Calculated properties

r2SCAN predicts that YCoP in P63/mmc has a C11 of 253 GPa, a C12 of 124 GPa, a C13 of 73.7 GPa, a C33 of 173 GPa and a C44 of 63.0 GPa.

r2SCAN gives monoclinic Sc4SnAsSe2 in P2/m a C44 of 63.5 GPa, a C55 of 62.3 GPa, a C66 of 48.8 GPa, a C15 of -14.3 GPa, a C25 of 15.4 GPa and a C35 of 0.9 GPa.